T-phase (P42/nmc) ZrO₂ (001) film with 6 layers of metal ions and vacuum on both sides, indexing cell 3.6 Å × 3.6 Å × 5.2 Å, NH₃ uptake of 2 per 26 Å² per side; HSE06 on r2SCAN+rVV10 geometries (remark: not checked against measurements; it may have no barrier to the lower form; sensitive to the arrangement of H; only metastable); absolute value of the vacuum-level discontinuity across the film: 0.00 eV; IP − IP_bare (each from the bulk valence band edge and averaged over both faces): -3.70 eV
free-standing Hf₀.₅Zr₀.₅O₂ slab (parent phase: antipolar orthorhombic Pbca, orientation: (211), cation layers: 5), orientation given in the axes of a 10.0 × 5.2 × 5.1 Å cell, Hf planes alternating with Zr planes, 4 H₂O per surface, in-plane cell area 90 Å²; r2SCAN on r2SCAN+rVV10 geometries (remark: not checked against measurements; sensitive to the arrangement of H); absolute value of the vacuum-level discontinuity across the film: 0.37 eV
a free-standing (100) film of 6 cation layers cut from non-polar orthorhombic (Pbcn) HfO2, indexed on a 4.9 × 5.7 × 5.2 Å cell, with 1 H2O taken up on each face per 30 Å² cell; HSE06 on r2SCAN+rVV10 geometries (remark: not checked against measurements; sensitive to the arrangement of H); absolute value of the vacuum-level discontinuity across the film: 0.00 eV; IP − IP_bare (each from the bulk valence band edge and averaged over both faces): -0.58 eV